Computed values

HISS predicts that an O-site vacancy paired with interstitial H in B4 ZnO (net spin moment: 0 μB for charge +3, 1 μB for charge +2, metastable defect configuration for charge +2) (remark: one charge is never the lowest (negative U); the pair isn't bound at some charges; this method missed its lab check) has an E(+3/+2) - E_VBM of 2.45 eV and an E_CBM - E(+3/+2) of 1.01 eV.
r²SCAN with HSE06 band edges gives Re at the Ta position in B-Ta2O5 [C2/c] (remark: spin-orbit coupling matters here, and is left out; less sure for a partly filled d or f shell; the host's gap is unsure) an E(+2/+1) - E_VBM of 2.44 eV and an E_CBM - E(+2/+1) of 2.30 eV.
dielectric-dependent range-separated hybrid r²SCAN gives Ti adatom on a freestanding 1T-phase ZrSe2 monolayer (remark: its spin or shape changed in this method; such values missed their lab check) an E(−1/−2) - E_VBM of 1.72 eV, an E_CBM - E(−1/−2) of 0.10 eV and a (-1/-2) transition level referenced to vacuum of -4.78 eV.
DD-RSH-CAM predicts that H on a lattice site in Si-I (remark: this method missed its lab check) has an E(0/−1) - E_VBM of 0.76 eV and an E_CBM - E(0/−1) of 0.33 eV. When Si (Fd-3m) is measured, the defect level below the conduction band is 0.6 eV (for H, acceptor (0/-), isolated atomic hydrogen) and the defect level below the conduction band is 0.6 eV (for H, acceptor, H0/H- transition, isolated monatomic hydrogen, approximate, capacitance transient).